First-principles data

compound, space group, case, theory, remark, result
InSb3S6, P21/m, "sheet, 2 layers", rVV10, "doubtful: the cells may differ in a second way, such as a distortion that only some of them made, so their differences needn't come from the stated change", average layer-to-layer distance 10.53 angstrom
Magnéli phase Ti₅O₉, -, "Mg substituting for Ti (Mg_Ti) (site 1 of 6), substitution level 1/10", DFT-PBEsol, -, electronic DOS in a window of about ±0.4 eV centered on the Fermi energy 0.486 states/eV per atom; spin polarisation in the vicinity of the Fermi level 11.33 %; total spin magnetic moment of the cell 0.832 μB; largest on-site spin moment 0.102 μB